Simulation summary

- SnPb$_{5}$S$_{3}$Te$_{2}$Se (Cm): M11 lowest photon energy hν with α ≥ 10 μm⁻¹ 5.883 eV, 589 nm reflectivity 22.09 %, refractive index at 589 nm 2.774, absorption index k at 589 nm 0.000, refractive index at 193 nm 4.762, absorption index k at 193 nm 0.679
- Cd$_{4}$S$_{3}$Te (Cm): PBE0 lowest photon energy hν with α ≥ 10 μm⁻¹ 3.606 eV, 589 nm reflectivity 16.91 %, refractive index at 589 nm 2.395, absorption index k at 589 nm 0.064, refractive index at 193 nm 2.674, absorption index k at 193 nm 1.335